First-principles data

According to the study of a defect in HSE06 (in r2SCAN+rVV10's lattice), Nb_Bi in Bi4GeS7 (space group P-3m1, trigonal) has a deepest defect transition level measured from the nearer of the VBM and CBM (HSE06) of 0.01 eV.

At the a hydrogen-like model (on r2SCAN's band mass) level, Zr_In in calcium ferrite-type strontium indate (remark: a hydrogen-like estimate) shows a deepest defect transition level measured from the nearer of the VBM and CBM (HSE06) of 0.02 eV and an ionisation energy of the Zr donor (E_CBM − ED) from HSE06 of 0.02 eV.

At the a hydrogen-like model (on r2SCAN+rVV10's band mass) level, F_O in ZnAlON (space group Pmc2_1, orthorhombic) (remark: a hydrogen-like estimate) shows a deepest defect transition level measured from the nearer of the VBM and CBM (HSE06) of 0.05 eV and an impurity donor depth below the bottom of the conduction band with the HSE06 hybrid functional of 0.05 eV.

According to the study of a defect in HSE06 (with r2SCAN's lattice and size correction), O_Ca in Ca3MoO6 (space group R-3, rhombohedral) has a deepest defect transition level measured from the nearer of the VBM and CBM (HSE06) of 0.82 eV.

At the the study of a defect in HSE06 (with r2SCAN's lattice and size correction) level, interstitial Co in Ag2ZnIn2S5 (space group Cm) shows a deepest defect transition level measured from the nearer of the VBM and CBM (HSE06) of 0.47 eV.

At the the study of a defect in HSE06 (with r2SCAN+rVV10's lattice and size correction) level, H_i in BiAuO3 (space group Pnma, orthorhombic) shows a deepest defect transition level measured from the nearer of the VBM and CBM (HSE06) of 0.40 eV, an EC − ED of interstitial hydrogen (HSE06) of 0.40 eV and a formation energy of interstitial H⁺ at the valence band maximum (HSE06, relative to H2 gas) of -1.44 eV.

At the the study of a defect in HSE06 (with r2SCAN's lattice and size correction) level, Zr_Zn in beta-zinc molybdate shows a deepest defect transition level measured from the nearer of the VBM and CBM (HSE06) of 0.71 eV.

At the the study of a defect in HSE06 (with r2SCAN's lattice and size correction) level, La_Ca in rock-salt calcium oxide (space group Fm-3m, cubic) shows a deepest defect transition level measured from the nearer of the VBM and CBM (HSE06) of 0.08 eV and an impurity donor depth below the bottom of the conduction band with the HSE06 hybrid functional of 0.08 eV.

At the a hydrogen-like model (on r2SCAN+rVV10's band mass) level, Cl_Te in tetradymite (Bi14Te13S8) (space group R-3, rhombohedral) (remark: a hydrogen-like estimate) shows a deepest defect transition level measured from the nearer of the VBM and CBM (HSE06) of 0.00 eV and an ionisation energy of the Cl donor (E_CBM − ED) from HSE06 of 0.00 eV.

According to a hydrogen-like model (on r2SCAN+rVV10's band mass), Ba_Cs in Cs4SeCl2 (space group I4_1/amd, tetragonal) (remark: a hydrogen-like estimate) has a deepest defect transition level measured from the nearer of the VBM and CBM (HSE06) of 0.16 eV and an impurity donor depth below the bottom of the conduction band with the HSE06 hybrid functional of 0.16 eV.

At the the study of a defect in HSE06 (with r2SCAN's lattice and size correction) level, interstitial Sc in β-Al2TiO5 (space group Cmcm) shows a deepest defect transition level measured from the nearer of the VBM and CBM (HSE06) of 1.37 eV.

At the a hydrogen-like model (on r2SCAN's band mass) level, Hf_Ga in beta-gallium oxide (space group C2/m, monoclinic) (remark: a hydrogen-like estimate) shows a deepest defect transition level measured from the nearer of the VBM and CBM (HSE06) of 0.03 eV and an ionisation energy of the Hf donor (E_CBM − ED) from HSE06 of 0.03 eV.

At the the study of a defect in HSE06 (with r2SCAN's lattice and size correction) level, Al_Mg in karrooite (magnesium dititanate) (space group Cmcm, orthorhombic) shows a deepest defect transition level measured from the nearer of the VBM and CBM (HSE06) of 0.45 eV and an ionisation energy of the Al donor (E_CBM − ED) from HSE06 of 0.45 eV.

According to the study of a defect in HSE06 (with r2SCAN's lattice and size correction), F_O in gallium vanadate (space group I-4, tetragonal) has a deepest defect transition level measured from the nearer of the VBM and CBM (HSE06) of 2.01 eV and an impurity donor depth below the bottom of the conduction band with the HSE06 hybrid functional of 2.01 eV.

According to the study of a defect in HSE06 (in r2SCAN+rVV10's lattice), Ta_In in In2GeSe4 (space group C2/m, monoclinic) has a deepest defect transition level measured from the nearer of the VBM and CBM (HSE06) of 0.15 eV.

At the a hydrogen-like model (on r2SCAN+rVV10's band mass) level, La_Sr in antiperovskite Sr3SnO (space group Pm-3m, cubic) (remark: a hydrogen-like estimate) shows a deepest defect transition level measured from the nearer of the VBM and CBM (HSE06) of 0.00 eV and an ionisation energy of the La donor (E_CBM − ED) from HSE06 of 0.00 eV.